DFT results

Compound, System, Theory, Remark, "Principal HFCC A(⁷³Ge), smallest in magnitude [MHz]", ⁷³Ge hyperfine principal value A2 (ordered by magnitude) [MHz], ⁷³Ge A-tensor eigenvalue of largest magnitude [MHz]
alpha-Ge, "interstitial fluorine adjacent to a lattice vacancy, at the measured lattice, charge -1, spin 1, about Cs symmetry, nucleus: Ge with 3 Ge at 2.47 to 2.53 Å, 3.36 Å from the atom with the most spin", HSE06, the ground state is unsure; probably depends on the cell's size; the isotropic part lacks core polarization, -129, -129, -138